{"compound": "L12 Pt3Ag", "space_group": "#221", "method": "vdW-DF3-opt2", "remark": "doubtful", "density of states within about 0.2 eV of the Fermi energy [states/eV per atom]": 0.936}
{"compound": "TiNi3Au2", "space_group": "Cmmm", "method": "DFT (PBEsol)", "Debye temperature derived from elastic moduli [K]": 350.4}
{"compound": "Ga2Zn2O5", "space_group": "P-3m1", "method": "TASK", "remark": "doubtful", "hole conductivity effective mass (directional harmonic mean) [mₑ]": 1.385}
{"compound": "Mg4Pb", "space_group": "#164", "method": "DFT (PBEsol)", "mass density [g/cm^3]": 4.200, "mean nearest-neighbor separation [Å]": 3.160, "lattice parameter a [Å]": 3.315, "lattice parameter c [Å]": 12.65, "mean bond length between the Mg site and its 12 nearest neighbours [Å]": 3.239}
{"compound": "LuHOSe", "space_group": "P21/m", "method": "WC", "remark": "doubtful", "hole conductivity effective mass (directional harmonic mean) [mₑ]": 0.737}
{"compound": "CrFe5Tl2", "space_group": "I4/mmm", "method": "rVV10", "magnetic moment [μ_B/atom]": 1.3}
{"compound": "double perovskite Ba2YNbO6", "system": "+2.4% equibiaxial strain in (001), other strain components zero", "method": "r2SCAN meta-GGA", "E_strain [meV/atom]": 17.51, "mean biaxial stress (tension positive) [GPa]": 7.635}
{"compound": "Ti2Pt3Rh3", "space_group": "#166", "method": "r2SCAN meta-GGA", "theoretical E_gap [eV]": 0.0}
{"compound": "Ag3CuRu2", "space_group": "#38", "method": "DFT (PBEsol)", "mass density [g/cm^3]": 11.04, "mean nearest-neighbor separation [Å]": 2.603, "lattice parameter a [Å]": 4.631, "length of lattice vector b [Å]": 2.603, "lattice parameter c [Å]": 14.71, "mean bond length between the Ru site and its 12 nearest neighbours [Å]": 2.759}
{"compound": "MgZnSe2", "space_group": "#187", "system": "+1% strain applied along the [0001] axis", "method": "PBEsol+D3(BJ)", "mean atomic volume [Å³/atom]": 22}
{"compound": "Ti3Co5Al2", "space_group": "#123", "method": "r2SCAN meta-GGA", "lattice parameter a [Å]": 2.935, "lattice parameter c [Å]": 14.59, "mass density [g/cm^3]": 6.503, "mean nearest-neighbor separation [Å]": 2.528}
{"compound": "FeRhPt", "space_group": "I4mm", "system": "+1.2% shear strain between [001] and [100]", "method": "DFT (PBEsol)", "remark": "not the ground state", "mean nearest-neighbor separation [Å]": 2.569, "shortest bond length from Pt to its first coordination sphere [Å]": 2.613, "maximum first-shell bond length around platinum [Å]": 2.779}
{"compound": "Hg4Sn4PNAs6", "space_group": "#1", "method": "DFT (PBEsol)", "theoretical E_gap [eV]": 0.0}
{"compound": "CuSn2Sb3", "space_group": "#9", "method": "HLE17", "density of states within about 0.4 eV of the Fermi energy [states/eV per atom]": 0.132}
{"compound": "Hf4Mo3", "space_group": "#166", "system": "lattice parameters set to Nb4Mo3 values", "method": "r2SCAN meta-GGA", "bulk modulus B [GPa]": 219}
{"compound": "In2O3", "space_group": "P63mc", "system": "at 12 GPa", "method": "DFT (PBEsol)", "optical reflectivity at a wavelength of 589 nm [%]": 20.49, "refractive index at a wavelength of 589 nm": 2.469, "Im(ñ) at 589 nm": 0.622, "refractive index at a wavelength of 193 nm": 2.112, "Im(ñ) at 193 nm": 0.778, "expt.": "In2O3 (cubic, Tl2O3 type, Ia-3) at ambient pressure: refractive index 2.08 (at 589.3 nm)"}
{"compound": "SiCl4", "space_group": "#217", "system": "at 1.5 GPa", "method": "G0W0+BSE", "binding energy of the first direct exciton [eV]": 2.353, "lowest optically allowed excitonic transition energy [eV]": 8.052, "RI at 589 nm (incl. excitons)": 1.634}
{"compound": "AgGaSe2", "space_group": "Aem2", "method": "HSE06 hybrid DFT", "remark": "doubtful: it includes the strain energy of another functional's geometry", "formation enthalpy [eV/atom]": -0.5, "expt.": "AgGaSe2 (I-42d): formation enthalpy -239.4 kJ/mol (298 K, EMF)"}
{"compound": "WNb", "space_group": "#67", "method": "SCAN", "remark": "doubtful: it includes the strain energy of another functional's geometry", "formation enthalpy [eV/atom]": 0.0}
{"compound": "HfTaMoS6", "space_group": "#146", "method": "HSE06 hybrid DFT", "remark": "doubtful", "theoretical E_gap [eV]": 0.6}
{"compound": "HfTiNi", "space_group": "Pnma", "method": "HSE06 hybrid DFT", "mean atomic volume [Å³/atom]": 17}
{"compound": "Y2Si2O7", "space_group": "#227", "method": "SCAN", "CBM effective mass [mₑ]": 1.30}
{"compound": "Y3MnFeSb3O14", "space_group": "#166", "method": "HSE06 hybrid DFT", "magnetic moment [μ_B/atom]": 0.4}
{"compound": "Ge2Te5", "space_group": "#12", "method": "HSE06 hybrid DFT", "mean atomic volume [Å³/atom]": 33}